Calculated properties

r2SCAN run on hexagonal Sc2CSe (space group P6_3/mmc, #194) finished: density = 4.59 g/cm³, energy above the convex hull of competing phases = -68 meV/atom, crystal binding energy relative to isolated atoms = 5.94 eV/atom, total DOS at the Fermi energy = 0.05 per eV per atom
r2SCAN run on orthorhombic SmTiO2N (space group Pmn2_1, #31) finished: modulus of rigidity (G) = 105 GPa, Young's modulus (Y) = 268 GPa